Calculated properties

BaPdAuZn (R3m) | DFT-r2SCAN | density of states at the Fermi level 0.30 per eV per atom
Hf1 P1 Ru1 (Pnma) | DFT-r2SCAN | average interband ε₂ between 800 and 2500 nm 20